DFT results

[transition-state theory on r2SCAN+rVV10] non-crystalline SiBCN with 8 atom % H (represented by Si28B24N54C8H10), reaction B-C + H2O → B-OH + H-C of one molecule with one B-C bond, local environment of one bond selected as typical: 1.61 Å long, 2 N and 1 C on the attacked B, 1 B and 3 Si on the outgoing C, whose other bonds lie at 102°, 110° and 132° to it (remark: not checked against measurements; the glass is a bond-switching model; other bonds change too; this glass's gap and easiest reactions may be those of defects; may be several orders of magnitude too high; a higher saddle may lie on the way; no tunnelling or back reaction): base-10 logarithm of the unimolecular rate constant in s⁻¹ for reaction of the pre-reactive complex at 25 °C = -13.5, log10(r/s⁻¹) for the per-bond rate r at 25 °C and an equilibrium gas pressure of 1 bar = -13.5
[transition-state theory on ωB97M-V//PBE0-D3(BJ) with Lindemann falloff] gas-phase reaction SiBr(CH3)3 → Si(CH2)(CH3)2 + HBr (remark: this method missed its lab check on main-group rates; the saddle lies below the separated products): log10 of the rate coefficient in s⁻¹ at 300 °C with N2 as bath gas at 100 Pa = -13.9
[transition-state theory on CCSD(T)//PBE0-D3(BJ) with Lindemann falloff] gas-phase reaction Al(N(CH3)2)2F → AlH(N(CH3)2)F + CH3NCH2 (remark: the same calculation in ωB97M-V missed its lab check on main-group rates): log10 of the rate coefficient in s⁻¹ at 300 °C with N2 as bath gas at 100 Pa = -2.8
[transition-state theory on r2SCAN+rVV10] a-SiC:H with 42 at.% H (modeled as Si40C44H60), reaction Si-Si + HCl → Si-Cl + H-Si of one molecule with one Si-Si bond, one 2.4 Å bond screened for low saddle-point energy, nearest neighbours 3 C plus 1 Si for the attacked Si and 3 C plus 1 Si for the leaving Si, whose remaining bonds lie 96°, 101° and 118° from this one (remark: not checked against measurements; the glass is a bond-switching model; may be several orders of magnitude too high; no tunnelling or back reaction): base-10 logarithm of the unimolecular rate constant in s⁻¹ for reaction of the pre-reactive complex at 25 °C = 3.5, log10(r/s⁻¹) for the per-bond rate r at 25 °C and an equilibrium gas pressure of 1 bar = 1.4
[RPBE + harmonic transition-state theory on rescaled rev-vdW-DF2 geometries and vibrations] C in-diffusion at Si-terminated PtSi(011), axes b < a < c, 1.3 C atoms/nm², from its most stable site on the surface to that up to 2.37 Å deep (remark: not checked against measurements; the saddle leads to a state with a displaced host atom): log₁₀(k/s⁻¹) at 200 °C = -0.9, log₁₀(k/s⁻¹) at 300 °C = 1.5, log₁₀(k/s⁻¹) at 400 °C = 3.2
[transition-state theory on r2SCAN+rVV10] amorphous hydrogenated silicon-rich nitride (SiN:H) with 13 atomic percent hydrogen (simulation cell Si52N56H16), reaction Si-N + H2 → Si-H + H-N of one molecule with one Si-N bond, one typical bond, r = 1.75 Å, θ(Si–N–Si) = 125°/127° to it, nearest neighbors of attacked Si: 4 N, of leaving N: 3 Si (remark: not checked against measurements; the glass is a bond-switching model; other bonds change too; may be several orders of magnitude too high; the highest of 2 saddles; a higher saddle may lie on the way; no tunnelling or back reaction): base-10 logarithm of the unimolecular rate constant in s⁻¹ for reaction of the pre-reactive complex at 25 °C = -36.9, log10(r/s⁻¹) for the per-bond rate r at 25 °C and an equilibrium gas pressure of 1 bar = -38.7
[RPBE + harmonic transition-state theory on rescaled rev-vdW-DF2 geometries and vibrations] outward N diffusion at Rh(111), nitrogen overlayer of 10.6 atoms/nm² (6 per cell), most loosely bound atom migrating from its most stable interstitial site in the top 2.15 Å to its most stable adsorption site, others left adsorbed (remark: not checked against measurements; the saddle leads to a state with a displaced host atom): log₁₀(k/s⁻¹) at 200 °C = 1.4, log₁₀(k/s⁻¹) at 300 °C = 3.4, log₁₀(k/s⁻¹) at 400 °C = 4.9
[transition-state theory on r2SCAN+rVV10] BPSG with an atomic ratio B:P:Si = 3:2:14 (modeled as Si28B6P4O75), reaction P=O + H2O → P(OH)-OH of one molecule with one P=O bond, at one 1.45 Å bond picked as typical, with the attacked P bonded to O at 1.45, O at 1.57, O at 1.57 and O at 1.58 Å, and the double bond's O to P at 1.45 Å, the 2nd of 2 such (remark: not checked against measurements; the glass is a bond-switching model; may be several orders of magnitude too high; no tunnelling or back reaction): base-10 logarithm of the unimolecular rate constant in s⁻¹ for reaction of the pre-reactive complex at 25 °C = -15.1, log10(r/s⁻¹) for the per-bond rate r at 25 °C and an equilibrium gas pressure of 1 bar = -15.1
[transition-state theory on r2SCAN+rVV10] amorphous Si2N2O, reaction Si-O + HF → Si-F + H-O of one molecule with one Si-O bond, at one 1.63 Å bond picked for a low transition state, with the attacked Si bonded to 3 O and 1 N, and the leaving O to 2 Si at an angle of 120° to the bond (remark: not checked against measurements; a learned potential made the glass; may be several orders of magnitude too high; the attacked bond doesn't fully break; no tunnelling or back reaction): base-10 logarithm of the unimolecular rate constant in s⁻¹ for reaction of the pre-reactive complex at 25 °C = 3.0, log10(r/s⁻¹) for the per-bond rate r at 25 °C and an equilibrium gas pressure of 1 bar = 3.0
[r2SCAN+rVV10 + harmonic transition-state theory on rescaled rev-vdW-DF2 geometries and vibrations] inward diffusion of N at the Ir(111) surface, 1.7 N atoms/nm², from its most stable site on the surface to that up to 2.15 Å deep: log₁₀(k/s⁻¹) at 200 °C = -9.8, log₁₀(k/s⁻¹) at 300 °C = -5.8, log₁₀(k/s⁻¹) at 400 °C = -3.0
[transition-state theory on r2SCAN+rVV10] a-MgSiO3, reaction Si-O + HF → Si-F + H-O of one molecule with one Si-O bond, at a representative 1.62 Å Si–O bond, with the attacked Si coordinated by 4 O, and the leaving O by 1 Si and 2 Mg at 98° and 130° to that bond (remark: not checked against measurements; a learned potential made the glass; other bonds change too; the search is unsure in glasses with a metal; the highest of 2 saddles; includes the molecule's move from another atom, where it may react more easily; rough, as the saddle's unstable mode wasn't resolved; no tunnelling or back reaction): base-10 logarithm of the unimolecular rate constant in s⁻¹ for reaction of the pre-reactive complex at 400 °C = -6.9, base-10 logarithm of the unimolecular rate constant in s⁻¹ for reaction of the pre-reactive complex at 900 °C = 1.5
[rev-vdW-DF2 + harmonic transition-state theory] outward diffusion of C at the Ru/Si-terminated CsCl-type RuSi(110) surface, carbon at 1.4 atoms/nm², resurfacing from the most favorable site at most 2.15 Å deep to the most favorable surface site (remark: not checked against measurements): log₁₀(k/s⁻¹) at 200 °C = 11.3, log₁₀(k/s⁻¹) at 300 °C = 11.7, log₁₀(k/s⁻¹) at 400 °C = 11.9
[transition-state theory on PBE0-D3(BJ) with Lindemann falloff] gas-phase reaction Al(CH3CH(CH2)CH3)2(acac) → Al(CH3CH(CH2)CH3)(acac)(CH3) + CH3CHCH2, acac: acetylacetonate (remark: the same calculation in ωB97M-V missed its lab check on main-group rates): log10 of the rate coefficient in s⁻¹ at 300 °C with N2 as bath gas at 100 Pa = -8.3
[transition-state theory on r2SCAN+rVV10] a-HfSiO4, reaction Si-O + H2O → Si-OH + H-O of one molecule with one Si-O bond, at a representative 1.61 Å Si–O bond, with the attacked Si coordinated by 4 O, and the leaving O by 1 Si and 2 Hf at 96° and 159° to that bond (remark: not checked against measurements; a learned potential made the glass; other bonds change too; the search is unsure in glasses with a metal; includes the molecule's move from another atom, where it may react more easily; rough, as the saddle's unstable mode wasn't resolved; the attacked bond doesn't fully break; no tunnelling or back reaction): base-10 logarithm of the unimolecular rate constant in s⁻¹ for reaction of the pre-reactive complex at 400 °C = 4.7, base-10 logarithm of the unimolecular rate constant in s⁻¹ for reaction of the pre-reactive complex at 900 °C = 8.1
[transition-state theory on ωB97M-V//PBE0-D3(BJ) with Lindemann falloff] gas-phase reaction Al(N(CH3)2)2(Me-amd) → Al(CH3NC(CH2)NCH3)(N(CH3)2) + HN(CH3)2, Me-amd: N,N'-dimethylacetamidinate (remark: this method missed its lab check on main-group rates; the saddle lies below the separated products): log10 of the rate coefficient in s⁻¹ at 300 °C with N2 as bath gas at 100 Pa = -4.6
[transition-state theory on CCSD(T)//PBE0-D3(BJ) with Lindemann falloff] gas-phase reaction Al(CH2CHCH2)(N(CH3)2)2 → AlH(CH2CHCH2)(N(CH3)2) + CH3NCH2 (remark: the same calculation in ωB97M-V missed its lab check on main-group rates): log10 of the rate coefficient in s⁻¹ at 300 °C with N2 as bath gas at 100 Pa = -3.0
[r2SCAN+rVV10 + harmonic transition-state theory on rescaled rev-vdW-DF2 geometries and vibrations] H in-diffusion at Sc-terminated ScSi(010), axes c < a < b, 1.7 H atoms/nm², from its most stable site up to 2.15 Å deep to that 2.15 to 4.3 Å deep, no tunneling (remark: not checked against measurements; run without spin, though it may be magnetic): log₁₀(k/s⁻¹) at 200 °C = 10.1, log₁₀(k/s⁻¹) at 300 °C = 10.6, log₁₀(k/s⁻¹) at 400 °C = 11.0
[transition-state theory on r2SCAN-D4//PBE0-D3(BJ) with Lindemann falloff] gas-phase reaction SiHF3 → SiF2 + HF (remark: the same calculation in ωB97M-V missed its lab check on main-group rates): log10 of the rate coefficient in s⁻¹ at 300 °C with N2 as bath gas at 100 Pa = -17.9
[RPBE + harmonic transition-state theory on rescaled rev-vdW-DF2 geometries and vibrations] outward diffusion of B at the Ta(110) surface, 1.6 B atoms/nm², from its most stable site up to 2.15 Å deep to that on the surface (remark: not checked against measurements): log₁₀(k/s⁻¹) at 200 °C = 2.5, log₁₀(k/s⁻¹) at 300 °C = 4.3, log₁₀(k/s⁻¹) at 400 °C = 5.7
[transition-state theory on r2SCAN+rVV10] a-SiCN:H with 21 at.% H (modeled as Si46N32C26H28), reaction Si-H + HF → Si-F + H2 of one molecule with one Si-H bond, r(Si–H) = 1.48 Å, one bond selected for low E_product, attacked Si CN = 1 (H) + 3 (N), leaving H CN = 1 (Si) (remark: not checked against measurements; the glass is a bond-switching model; this glass's gap and easiest reactions may be those of defects; may be several orders of magnitude too high; no tunnelling or back reaction): base-10 logarithm of the unimolecular rate constant in s⁻¹ for reaction of the pre-reactive complex at 25 °C = -14.4, log10(r/s⁻¹) for the per-bond rate r at 25 °C and an equilibrium gas pressure of 1 bar = -14.5
[transition-state theory on r2SCAN-D4//PBE0-D3(BJ) with Lindemann falloff] gas-phase reaction IrO2 → Ir + O2 (remark: the same calculation in ωB97M-V missed its lab check on main-group rates; the saddle lies below the separated products; the program warned about an electronic state; spin-orbit coupling is treated only roughly): log10 of the rate coefficient in s⁻¹ at 300 °C with N2 as bath gas at 100 Pa = -34.2
[transition-state theory on r2SCAN+rVV10] amorphous SiO_x network with stoichiometry x = 1.75 (represented by Si40O70), reaction Si-O + NH3 → Si-NH2 + H-O of one molecule with one Si-O bond, one typical 1.63 Å bond, attacked Si coordination: 3 O + 1 Si, leaving O coordination: 2 Si, angle at leaving O: 147° (remark: not checked against measurements; the glass is a bond-switching model; other bonds change too; may be several orders of magnitude too high; includes the molecule's move from another atom, where it may react more easily; the attacked bond doesn't fully break; no tunnelling or back reaction): base-10 logarithm of the unimolecular rate constant in s⁻¹ for reaction of the pre-reactive complex at 25 °C = -18.9
[transition-state theory on r2SCAN+rVV10] FSG dielectric (SiOF) with [F] = 7 at.% (Si36F8O68), reaction Si-F + HBr → Si-Br + HF of one molecule with one Si-F bond, r(Si–F) = 1.58 Å, one bond selected for low E_product, attacked Si CN = 1 (F) + 3 (O), leaving F CN = 1 (Si) (remark: not checked against measurements; the glass is a bond-switching model; may be several orders of magnitude too high; no tunnelling or back reaction): base-10 logarithm of the unimolecular rate constant in s⁻¹ for reaction of the pre-reactive complex at 25 °C = -19.5, log10(r/s⁻¹) for the per-bond rate r at 25 °C and an equilibrium gas pressure of 1 bar = -19.9
[transition-state theory on ωB97M(2)//PBE0-D3(BJ) with Lindemann falloff] gas-phase reaction CH2CHCHCH2 → CH2CCCH2 + H2 (remark: the same calculation in ωB97M-V missed its lab check on main-group rates): log10 of the rate coefficient in s⁻¹ at 300 °C with N2 as bath gas at 100 Pa = -31.2
[transition-state theory on r2SCAN+rVV10] OSG network (SiCOH) of composition Si22C22O33H66 with as many CH3 groups as silicon atoms, reaction Si-CH3 + NH3 → Si-NH2 + CH4 of one molecule with one Si-CH3 bond, single site chosen for a low-energy transition state: bond length 1.84 Å, Si under attack with 3 O and 1 C neighbors, departing C with 3 H and 1 Si neighbors and angles to the bond of 111°, 111° and 112° (remark: not checked against measurements; the glass is a bond-switching model; may be several orders of magnitude too high; no tunnelling or back reaction): base-10 logarithm of the unimolecular rate constant in s⁻¹ for reaction of the pre-reactive complex at 25 °C = -19.7, log10(r/s⁻¹) for the per-bond rate r at 25 °C and an equilibrium gas pressure of 1 bar = -21.8
[transition-state theory on r2SCAN+rVV10] glassy phosphosilicate network of composition Si32P4O74 with 0.125 P atoms per Si, reaction Si-O + HBr → Si-Br + H-O of one molecule with one Si-O bond, attack on Si bonded to 4 O, cleaving one typical 1.61 Å bond to O that bridges 2 Si at 162° (remark: not checked against measurements; the glass is a bond-switching model; may be several orders of magnitude too high; the attacked bond doesn't fully break; no tunnelling or back reaction): base-10 logarithm of the unimolecular rate constant in s⁻¹ for reaction of the pre-reactive complex at 25 °C = -24.6, log10(r/s⁻¹) for the per-bond rate r at 25 °C and an equilibrium gas pressure of 1 bar = -26.1
[RPBE + harmonic transition-state theory on rescaled rev-vdW-DF2 geometries and vibrations] outward O diffusion at Al3Sc(111) (Al/Sc termination), oxygen overlayer of 10.3 atoms/nm² (9 per cell), most loosely bound atom migrating from its most stable interstitial site in the top 2.15 Å to its most stable adsorption site, others left adsorbed (remark: not checked against measurements; the layer reconstructs the surface, and other reconstructions may be lower): log₁₀(k/s⁻¹) at 200 °C = -5.6, log₁₀(k/s⁻¹) at 300 °C = -2.4, log₁₀(k/s⁻¹) at 400 °C = -0.1
[transition-state theory on ωB97M-V//PBE0-D3(BJ) with Lindemann falloff] the gas-phase reaction SiI3OCH(CH2N(CH3)2)(CH3) → CH3N(CH3)CH2CHCH2 + SiI3OH (remark: this method missed its lab check on main-group rates): log10 of the rate coefficient in s⁻¹ at 300 °C with N2 as bath gas at 100 Pa = -6.1
[transition-state theory on ωB97M(2)//PBE0-D3(BJ) with Lindemann falloff] gas-phase reaction cod → cyclo[CH2CHCHCH2CHCHCHCH] + H2, cod: 1,5-cyclooctadiene (remark: the same calculation in ωB97M-V missed its lab check on main-group rates): log10 of the rate coefficient in s⁻¹ at 300 °C with N2 as bath gas at 100 Pa = -13.3
[transition-state theory on PBE0-D3(BJ) with Lindemann falloff] gas-phase reaction Hacac → CH3C(O)CHCCH2 + H2O, Hacac: acetylacetone (enol) (remark: the same calculation in ωB97M-V missed its lab check on main-group rates): log10 of the rate coefficient in s⁻¹ at 300 °C with N2 as bath gas at 100 Pa = -20.9
[r2SCAN+rVV10 + harmonic transition-state theory on rescaled rev-vdW-DF2 geometries and vibrations] outward diffusion of N at the Si-terminated MnP-type RhSi(011) surface, axes b < a < c, 1.3 N atoms/nm², from its most stable site up to 2.15 Å deep to that on the surface (remark: not checked against measurements): log₁₀(k/s⁻¹) at 200 °C = 6.1, log₁₀(k/s⁻¹) at 300 °C = 7.3, log₁₀(k/s⁻¹) at 400 °C = 8.2
[transition-state theory on r2SCAN+rVV10] amorphous hydrogenated silicon with 10 at.% hydrogen content (simulated as H12Si108), reaction Si-H + H2O → Si-OH + H2 of one molecule with one Si-H bond, at one 1.5 Å bond picked for a low transition state, with the attacked Si bonded to H at 1.50, Si at 2.32, Si at 2.37 and Si at 2.38 Å, and the leaving H to 1 Si (remark: not checked against measurements; a learned potential made the glass; other bonds change too; may be several orders of magnitude too high; includes the molecule's move from another atom, where it may react more easily; no tunnelling or back reaction): base-10 logarithm of the unimolecular rate constant in s⁻¹ for reaction of the pre-reactive complex at 25 °C = -19.3